DFT results

1. Ir₃Fe in P4/mmm, antimony-for-iridium substitution (Sb_Ir) (site 2 of 2), sublattice concentration 1/24: r2SCAN energy of substitution 0.46 eV
2. ScBaTe₃ in P1̄, lutetium-for-scandium substitution (Lu_Sc), sublattice concentration 1/6: PBEsol energy of substitution -0.18 eV
3. Nb₅Si₄ in P6₃/mcm, germanium-for-silicon substitution (Ge_Si) (8-fold site), sublattice concentration 1/16: r2SCAN+SOC energy of substitution 0.64 eV
4. Pd₉Y₂La in P4/mmm, copper-for-palladium substitution (Cu_Pd) (site 2 of 4), sublattice concentration 1/18: r2SCAN energy of substitution 0.63 eV
5. TiPd2 in I4/mmm, Li substituting for Pd, 1 in 18: rVV10 (remark: doubtful: it includes the strain energy of another functional's geometry) energy of substitution 0.33 eV
6. BeMgSi₂As₄ in I4̄, antimony-for-silicon substitution (Sb_Si) (site 2 of 2), sublattice concentration 1/16: r2SCAN+SOC (remark: doubtful: it includes the strain energy of another functional's geometry) energy of substitution 1.38 eV
7. In₃Pt₂ in P3̄m1, chromium-for-indium substitution (Cr_In) (6-fold site), sublattice concentration 1/18: PBEsol (remark: doubtful) energy of substitution 1.23 eV
8. Rh₃W in P6₃/mmc, sodium-for-tungsten substitution (Na_W), sublattice concentration 1/6: PBEsol energy of substitution 2.29 eV
9. K2NiF4-type ZrBa₂O₄, calcium-for-barium substitution (Ca_Ba), sublattice concentration 1/10: r2SCAN energy of substitution 0.54 eV
10. GaZnTi₆ in Pm3̄, aluminum-for-gallium substitution (Al_Ga), sublattice concentration 1/4: HSE06 energy of substitution 0.44 eV
11. Cu2CdSiSe4 in Pmn21, Bi substituting for Si, 1 in 4: HSE06 (remark: doubtful: it includes the strain energy of another functional's geometry) energy of substitution 2.04 eV
12. MnCo2Ge in Fm-3m, Mg substituting for Ge, 1 in 8: SevenNet-l3i5 (machine-learned potential) energy of substitution 1.03 eV
13. Zn₄PdPt₂ in I4/mmm, cadmium-for-zinc substitution (Cd_Zn), sublattice concentration 1/16: HSE06 energy of substitution 0.51 eV
14. HgMgO₂ in R3̄m, indium-for-magnesium substitution (In_Mg), sublattice concentration 1/13: r2SCAN (remark: doubtful) energy of substitution 2.75 eV
15. Bi₂MnGeS₆ in R3, cadmium-for-bismuth substitution (Cd_Bi) (site 1 of 2), sublattice concentration 1/6: r2SCAN (remark: not the ground state; doubtful: the run may have ended in a false, metastable or unconverged electronic or spin state) energy of substitution -0.18 eV
16. Co₃WTi₄ in P4/mmm, hafnium-for-titanium substitution (Hf_Ti) (next to 4 Co, 6 Ti and 4 W), sublattice concentration 1/16: PET-OMat-S (machine-learned potential) energy of substitution 0.34 eV
17. δ-chromium, substitutional sodium dopant (Na_Cr) (12-fold site), sublattice concentration 1/32: r2SCAN energy of substitution 5.33 eV
18. 2H-niobium disulfide in P6₃/mmc, gold-for-niobium substitution (Au_Nb), sublattice concentration 1/8: r2SCAN+D3(BJ) energy of substitution 4.50 eV
19. Al₂Ga₄PAs₅ in R3, selenium-for-arsenic substitution (Se_As) (site 2 of 3), sublattice concentration 1/20: r2SCAN energy of substitution 0.60 eV
20. ZnCuAs in F4̄3m, cadmium-for-zinc substitution (Cd_Zn), sublattice concentration 1/8: LDA (remark: doubtful: it includes the strain energy of another functional's geometry) energy of substitution 0.35 eV
21. MgCe2Si2 in P4/mbm, Zn substituting for Mg, 1 in 6: SevenNet-l3i5 (machine-learned potential) energy of substitution 0.19 eV
22. CdHg2ZnS4 in P3m1, Bi substituting for Cd, 1 in 4: PET-MAD-S 1.6+D3(BJ) (machine-learned potential) energy of substitution 1.84 eV
23. Mn₂InBiO₆ in R3, arsenic-for-bismuth substitution (As_Bi), sublattice concentration 1/4: HSE06 energy of substitution 1.05 eV
24. Al₂CoIr₂MnTi₂ in P4̄m2, rhenium-for-manganese substitution (Re_Mn), sublattice concentration 1/4: PET-OMat-S (machine-learned potential) energy of substitution 0.31 eV